DFT results

Crystal & Space group & System & Theory & Result \\
\hline
AuPt$_5$ & Cmmm & on the lattice of Pt5Ni & r2SCAN meta-GGA & reflectivity at 589 nm 75.77 %; index of refraction at 589 nm 2.104; extinction coefficient at 589 nm 5.010; index of refraction at 193 nm 1.278; extinction coefficient at 193 nm 1.354 \\
Al$_2$In$_4$Sb$_3$As$_3$ & P$\bar{4}$m2 & +2.4% biaxial strain in the (001) plane & DFT (PBEsol) & reflectivity at 589 nm 39.58 %; index of refraction at 193 nm 0.805; extinction coefficient at 193 nm 2.178 \\